{"compound": "gas-phase dissociative ionization e⁻ + BCl3(NHMe2) → BCl2(NHMe2) + Cl⁺ + 2 e⁻", "method": "B2GP-PLYP-D3(BJ)//ωB97X-D3(BJ)", "remark": "not checked against measurements", "thermodynamic threshold (T = 0 K) [eV]": 17.80}